compound & case & method & remark & E_seg relative to a substitutional site in bulk IrAl (negative if bound) [eV] \\
\hline
P substituting for Ir at the Σ3 (112)[1-10] symmetric tilt grain boundary in CsCl-type IrAl & substituting on the most compressed Ir site, one solute atom per 0.88 nm² & r²SCAN & not checked against measurements & -0.22 \\